Simulation summary

formula; space group; case; functional; electronic DOS in a window of about ±0.4 eV centered on the Fermi energy [states/eV per atom]
TiMo3Te8; Pmm2; neutral F interstitial, 24-atom cell; LDA; 0.349